DFT results

- tetragonal Co3Pt4Ni(100) slab in No. 139, 9.4 Å film: HISS theoretical band gap 0.00 eV
- monoclinic Ti3NiAg2Al15 in No. 8: LDA theoretical band gap 0.00 eV
- Cs2SnBrI3 in Immm, (100) surface, 11.5 Å film: HISS theoretical band gap 2.00 eV
- hexagonal Zr2PtPdGa2(11-20) slab in No. 187, 8.9 Å film: r2SCAN+SOC theoretical band gap 0.00 eV
- hexagonal YNbN2(11-20) slab in No. 194, 4.7 Å film: HSE06 theoretical band gap 0.00 eV
- hexagonal CaPtP(11-20) slab in No. 194, 8.0 Å film: HSE06 theoretical band gap 0.00 eV
- rhombohedral ordered Cd0.6Hg0.4S0.4Te0.6(11-20) slab in No. 160, 4.4 Å film: HISS theoretical band gap 2.70 eV
- monoclinic MnNiSe2S2 in No. 8: HSE06 (remark: doubtful) theoretical band gap 0.00 eV
- tetragonal CoSn2(100) slab in No. 140, 6.3 Å film: GAM theoretical band gap 0.00 eV
- CaSnTeO6 in P312, (11-20) surface, 5.3 Å film: HSE06 theoretical band gap 3.35 eV
- tetragonal ScNbSi(100) slab in No. 139, 7.7 Å film: r2SCAN theoretical band gap 0.00 eV
- trigonal Rh7Pt2(10-10) slab in No. 162, 8.1 Å film: PBEsol theoretical band gap 0.00 eV
- tetragonal FeCoGa(100) slab in No. 107, 5.7 Å film: HSE12s theoretical band gap 0.00 eV
- Ga5P2As2Sb in C2: HISS theoretical band gap 2.08 eV
- tetragonal Sc4Zr(110) slab in No. 87, 15.2 Å film: HISS theoretical band gap 0.00 eV
- WMoSSe3 in P21/m, sheet, 2 layers: PBEsol theoretical band gap 1.14 eV
- rhombohedral Ir3S2 in No. 155: HSE06 theoretical band gap 0.00 eV
- tetragonal V3Fe2 in No. 123: PBEsol theoretical band gap 0.00 eV
- Ni5Cu2Au2 in Immm: PBEsol+DMFT theoretical band gap 0.00 eV
- La3GeN, (100)-cut slab, about 10 Å thick (on the ordered crystal's own axes), with Gd for the outermost La: PBEsol theoretical band gap 0.00 eV
- tetragonal AuCuIn4 in No. 123: WC theoretical band gap 0.00 eV
- PdNi2Ge2 in Pm, (010) surface, 9.2 Å film: r2SCAN+rVV10 theoretical band gap 0.00 eV
- cubic VGe(001) slab in No. 198, 9.6 Å film: r2SCAN theoretical band gap 0.00 eV
- 2H-YCuO2(11-20) slab in No. 194, 3.5 Å film: r2SCAN theoretical band gap 2.68 eV [experiment: bulk YCuO2 (phase not stated): optical gap 3.5 eV]